First-principles data

cubic Y₂O₃ (Ia3̄, no. 206), (Si_Y–V_Y) defect complex, charge -1, spin 1/2, on the Y site with 6 O at a mean 2.28 Å and the Y site with 6 O at a mean 2.28 Å, about C1 symmetry, nucleus: Y with 6 O at 2.24 to 2.33 Å, 4.96 Å from the atom with the most spin by DD-PBE0 on HSE06 geometries (remark: this charge is never the stable one; the isotropic part lacks core polarization) → ⁸⁹Y isotropic hyperfine coupling constant -1.07 MHz, anisotropic ⁸⁹Y hyperfine parameter b (A∥ = a + 2b) -0.39 MHz
alpha-Al₂O₃, (C_O–Y_Al) defect complex, charge -1, spin 1/2, about C1 symmetry, nucleus: Y with 5 O at 2.07 to 2.29 Å and 1 C at 2.20 Å, part of the defect, 2.2 Å from the atom with the most spin by r2SCAN on HSE06 geometries (remark: the isotropic part lacks core polarization) → ⁸⁹Y isotropic hyperfine coupling constant -92.7 MHz, anisotropic ⁸⁹Y hyperfine parameter b (A∥ = a + 2b) -11.5 MHz